Computed values

DFT-r2SCAN gives SrMn2AsP (space group I4mm) a site-averaged Mn spin moment (incl. induced contributions) of 4.32 μ_B.

DFT-r2SCAN predicts that ScTiCu (space group P4/nmm) has a site-averaged Sc spin moment (incl. induced contributions) of 0.27 μ_B.

r2SCAN+U gives tetragonal LiMnInCl₆ (space group P4₂nm, tetragonal) a site-averaged Mn spin moment (incl. induced contributions) of 5 μ_B.

DFT-r2SCAN predicts that hexagonal La₃MnAlSe₇ (space group P6₃, hexagonal) has a site-averaged Mn spin moment (incl. induced contributions) of 4.93 μ_B.

r2SCAN+U gives tapiolite-(Mn) (MnTa₂O₆) a site-averaged Mn spin moment (incl. induced contributions) of 5 μ_B.

r2SCAN+U predicts that triclinic Mg₂InWO₆ (space group P1, triclinic) has a site-averaged W spin moment (incl. induced contributions) of 1 μ_B.

DFT-r2SCAN gives monoclinic VO(SeO₄) (space group C2/c, monoclinic) a site-averaged V spin moment (incl. induced contributions) of 1 μ_B.

r2SCAN+U gives monoclinic Y₂NiPdO₆ (space group C2/m, monoclinic) a site-averaged Ni spin moment (incl. induced contributions) of 2 μ_B.